DFT results

β-Ge3N4 in P63/m, neutral N vacancy (site 2 of 2), 28-atom cell | PBEsol (remark: doubtful) | total spin moment per cell: 0.397 μB | largest local spin magnetic moment μ_spin: 0.046 μB